* WRu3Si2 (P4/mmm): r²SCAN c-axis resistivity–mean free path product 26.77 10⁻¹⁶ Ω m²
* orthorhombic AgInGa intermetallic (Ima2): HSE (remark: doubtful: it includes the strain energy of another functional's geometry) heat of formation 0.03 eV per atom
* orthorhombic AgAl$_3$ intermetallic (Pmmn): r²SCAN electron-phonon mass enhancement parameter λ 0.326, electron mean free path at 300 K 20.46 nm
* tetragonal lanthanum silver oxysulfide (P4/nmm): GGA-PBEsol (remark: without LO-TO splitting) ω$_{max}$(Γ) 453 1/cm